Simulation summary

According to PBEsol+DMFT, TiMo2Si2C5 in P3m1 has a calculated band-gap energy of 0.00 eV.
At the HSE06+D3(BJ) level, C12H8AgN5O3 in C2 (under 4 GPa pressure) shows a calculated band-gap energy of 2.96 eV.
At the GGA-PBEsol level, Hf9Cd3CN2 in P-3m1 (using the Ti9Cd3CN2 cell parameters) shows a calculated band-gap energy of 0.00 eV.
According to sX-LDA, CuBSSe in Cc has a calculated band-gap energy of 2.36 eV.
At the HSE level, Hg3Zn5S5Se3 in P3m1 (ε_biax = +1% in the (0001) plane, all other strains zero) shows a calculated band-gap energy of 0.74 eV.
At the HISS level, LiYRhSb in F-43m shows a calculated band-gap energy of 1.05 eV.
According to r²SCAN, Li7Cu in Pmmm has a calculated band-gap energy of 0.00 eV.
According to HSE12s, HfRh5 in Cmmm ((001) plane strained biaxially by +1%) has a calculated band-gap energy of 0.00 eV.
According to GGA-PBEsol, CuV2O6 in P-1 (-2% [001] uniaxial strain) has a calculated band-gap energy of 0.52 eV.
According to rev-vdW-DF2, Si2S3Se in P1 (ordered P1 structure) has a calculated band-gap energy of 2.20 eV.
According to GGA-PBEsol, cubic perovskite SrHfO3 (relaxed from Pmmm) has a calculated band-gap energy of 3.69 eV. Experimentally, SrHfO3 (Pm-3m) has a band gap of 6.1 eV (cubic perovskite).
According to HSE06+D3, C6H6N2O2 in Pna21 (at 4 GPa) has a calculated band-gap energy of 3.76 eV.